At the DFT (r2SCAN) level, PdPt6Cu(331) [Fm-3m] shows a surface energy γ of 1.9 J/m^2.

At the r2SCAN+U level, Bi2NiO6(103) [P42/mnm] (remark: may be polar) shows a surface energy γ of 1.1 J/m^2.